DFT results

Task: estimate the MACE-MPA-0 (machine-learned potential) result for YCo2Ge2 (space group I4/mmm) (-3% biaxial strain in the (001) plane).
Answer: volume 15 Å³ per atom

Q: What does r²SCAN give for ZrSi2C3 (space group Imm2)?
A: The mean electron mass is 0.34 electron masses.